Simulation summary

According to PET-MAD-S 1.6 (machine-learned potential), LaYAgAl in P4mm, no. 99 has a formation enthalpy of -0.38 eV per atom.
According to DFT-HSE06, Hg4Ag3 in I4/mmm, no. 139 has a formation enthalpy of 0.03 eV per atom. Experimentally, Hg4Ag3 (phase not stated) has a formation enthalpy of -0.0043 eV/atom.
At the PET-OMAD-S (machine-learned potential) level, ZrTi2AgN in P4/mmm shows a formation enthalpy of -0.87 eV per atom.
According to DFT-HSE06, Ca4Sn2TeSe5 in C2/m, no. 12 has a formation enthalpy of -1.50 eV per atom.
At the SevenNet-l3i5 (machine-learned potential) level, SrAgGa2Sn in Imm2, no. 44 shows a formation enthalpy of -0.39 eV per atom.
At the DFT-r2SCAN level, Ta2Pt3 in I4/mmm shows a formation enthalpy of -0.66 eV per atom.
According to LAK, Sr2Rh3Al in R-3m (remark: doubtful: it includes the strain energy of another functional's geometry) has a formation enthalpy of -0.49 eV per atom.
According to MS2, InAl2As2Bi in P3m1, no. 156 has a formation enthalpy of -0.23 eV per atom.
At the AM05 level, Y2Te3 (diyttrium tritelluride) in R-3c, no. 167 (remark: doubtful: it includes the strain energy of another functional's geometry) shows a formation enthalpy of -1.34 eV per atom.
According to DFT (LDA), Mg2AgSb in Fm-3m, no. 225 has a formation enthalpy of -0.15 eV per atom.
According to PET-OMat-S (machine-learned potential), CaMg6La in P-6m2 has a formation enthalpy of -0.07 eV per atom.
At the r²SCAN+D3(BJ)-ATM level, RhPt3 in Pmmm, no. 47 shows a formation enthalpy of -0.01 eV per atom.
At the MS2 level, K2TiH6 in P-62m, no. 189 shows a formation enthalpy of -0.32 eV per atom.
According to DFT-PBEsol, Au3SnBi2 in I4/mmm, no. 139 has a formation enthalpy of -0.04 eV per atom.
According to DFT-PBEsol, Pb2BiSbSe5 in Cm, no. 8 has a formation enthalpy of -0.36 eV per atom.
According to PET-OMat-S (machine-learned potential), V2Pd3 in I4/mmm has a formation enthalpy of -0.23 eV per atom.
At the DFT-HSE06 level, Cd2Hg2ZnS5 in I-4m2 shows a formation enthalpy of -0.60 eV per atom.
At the r²SCAN+SOC level, Y2ZrZn in P4mm, no. 99 shows a formation enthalpy of -0.10 eV per atom.
According to r²SCAN+rVV10, SnSi3 in Pmmn has a formation enthalpy of 0.10 eV per atom.
At the DFT (LDA) level, Mg2CdZnS4 in P-42m, no. 111 shows a formation enthalpy of -1.15 eV per atom.
At the PET-OMAD-S (machine-learned potential) level, Sc3Sb2Se in Immm, no. 71 shows a formation enthalpy of -1.24 eV per atom.
According to DFT-r2SCAN, RbSnAlF6 in P1 (remark: doubtful) has a formation enthalpy of -3.21 eV per atom.
At the DFT-r2SCAN level, HgBeZnTe3 in P3m1, no. 156 shows a formation enthalpy of -0.34 eV per atom.
At the DFT (LDA) level, NaIrSe2 in R-3m shows a formation enthalpy of -0.59 eV per atom.